Simulation summary

spinel cadmium indium selenide (temperature: 300) was studied in r2SCAN+rVV10, where its c-axis phonon thermal conductivity κ_ph at T = 300 K (Boltzmann transport equation, r²SCAN meta-GGA) equals 2.84 W/mK. When AlN (phase not stated) is measured, the band gap is 5.9 eV (298 K, listed as indirect). AlN (P6122) was studied in GW (G₀W₀@r2SCAN), where its calculated band gap E_g equals 2.54 eV. The (105) surface of Hg3CdO4 (I-42m) was studied in r²SCAN, where its γ_surf equals 0.39 J/m2. Within phonons alone in r2SCAN, at 300 K, cubic MgTi3N4 (Pm-3m) (spin-orbit: if heavy) is found to have a phonon-limited electrical resistivity at 300 K (r2SCAN, including any spin-orbit correction) of 22.77 μΩ cm and an electron mean free path λ at 300 K (r2SCAN, with any SOC correction) of 5.1 nm. Within HSE06 with spin-orbit coupling where it matters, at 300 K, CuCdAlTe3 (Cm) is found to have a conduction-band DOS effective mass from HSE06 of 0.14 m0. Within Meep, on r2SCAN+U with the gap of HSE06, rhombohedral Cu5Co3GaAlO10 (R3m) is found to have a wire-grid extinction ratio (ER) at λ = 248 nm of 52.0 dB and a wire-grid polarizer transmittance at 248 nm of 42 %. Within r²SCAN, the (110) surface plane of cubic ScNb (Pm-3m) is found to have a workfunction of 3.71 eV. Na2Zn4W4SiO16F6 (C2/m) was studied in r2SCANh (remark: without LO-TO splitting), where its highest-frequency Γ mode without LO–TO splitting equals 936 cm^-1.